Calculated properties

Crystal  Symmetry  System  Theory  Result
SrGa₄O₇  C2/c  uniaxial ε_[001] = +1.6%, ε_⊥ = 0  r²SCAN  energy relative to the unstrained cell 2.057 meV/atom; uniaxial stress, positive in tension 2.888 GPa
thortveitite-type In₂Ge₂O₇  -  [100]–[010] shear strain: +3.6%  SCAN+rVV10  energy relative to the unstrained cell 1.701 meV/atom; shear stress 1.800 GPa
InAl₄N₅  R3̄m  (0001) biaxial strain, ε = -0.8%  r²SCAN  energy relative to the unstrained cell 2.589 meV/atom; mean in-plane stress, positive in tension -5.480 GPa
FrKI2  R-3m  +3% biaxial strain in the (0001) plane  PBEsol  energy relative to the unstrained cell 3.128 meV/atom; mean in-plane stress, positive in tension 0.323 GPa
In6NP2As3  P3m1  -1% biaxial strain in the (0001) plane  r²SCAN+D3(BJ)-ATM  energy relative to the unstrained cell 2.139 meV/atom; mean in-plane stress, positive in tension -1.389 GPa
SnGe₃  R3m  (0001) plane strained biaxially by +1.5%, remaining dimensions unchanged  PET-OMAD-S (machine-learned potential)  energy relative to the unstrained cell 4.548 meV/atom; mean in-plane stress, positive in tension 1.850 GPa
Ba₂GeO₄  I4/mmm  +2% axial strain in the [001] direction  PBEsol+D3  energy relative to the unstrained cell 2.775 meV/atom; uniaxial stress, positive in tension 2.931 GPa
10H-SiC  P3m1  (101̄0) biaxial strain, ε = -0.5%  PET-OMat-S (machine-learned potential)  energy relative to the unstrained cell 0.876 meV/atom; mean in-plane stress, positive in tension -2.713 GPa